Calculated properties

r2SCAN+rVV10 gives an isolated slab with 6 metal-atom layers built from bulk P21/c Hf$_{0.5}$Zr$_{0.5}$O$_{2}$ in the (001) orientation (alternating Hf/Zr layers, coverage of 4 H$_{2}$O per 27 Å² surface cell on each side) (remark: not checked against measurements; some molecules are loosely bound and turn easily; sensitive to the arrangement of H) a mean bond length of oxygen with 2 cation neighbours on the face of lower vacuum level E$_{vac}$ of 2.03 Å and an avg. O Bader charge (bound to 2 cations, lower-E$_{vac}$ face) of -1.28 e.